HSE12 predicts that the hexagonal Li$_2$IrSi$_3$(10$\bar{1}$0) surface (P6$_3$/mmc, no. 194) (d$_{slab}$ = 8.6 Å) has a theoretical band-gap energy of 0.00 eV. When bulk Li2IrSi3 (phase not stated) is measured, the band gap is 0 eV (a metal, no gap).

SOGGA gives the (001) surface of Rh2Sn (Pnma) (12.0 Å film) a work function φ of 4.55 eV.

HSEsol+SOC gives a (110) slab of GaGe$_2$Bi (around 8 Å in thickness) (remark: doubtful: this k-mesh is coarse for a metal) a work function φ of 4.34 eV.

rev-vdW-DF2 gives a neutral H interstitial in SrSi2 (R-3m) (24-atom cell) a density of states N(E) averaged over approximately E$_F$ ± 0.4 eV of 0.225 states/eV per atom.